Calculated properties

When the reaction O-H* + HfCp(NMe2)3 → O-Hf(C5H5)(NMe2)2* + HNMe2 (HfCp(NMe2)3 = (cyclopentadienyl)tris(dimethylamido)hafnium) at a full inhibitor layer of benzotriazole (bound by benzotriazole + OH* → C6H4N3* + H2O; 2.1 per nm²), less one molecule per cell, on amorphous SiO2 with 4.1 OH per nm² (1.45 nm² cell, gas at 10 Pa) is calculated with transition-state theory on optB88-vdW//r2SCAN+rVV10 (remark: not checked against measurements; from a constrained structure, not a true saddle; one patch of a glass that a learned potential made; the reference layer relaxed to a lower form; the slab has a lower form; with estimated vibrations), the log10(r$_{net}$ / s⁻¹) per site at 150 °C, competing reactions neglected is 4.1, the log10(r$_{net}$ / s⁻¹) per site at 250 °C, competing reactions neglected is 4.0 and the log10(r$_{net}$ / s⁻¹) per site at 350 °C, competing reactions neglected is 3.5.